Simulation summary

BaHg₇Te (space group I4/mmm, tetragonal), NM calculation | r²SCAN+rVV10 | energy of formation: -0.4 eV per atom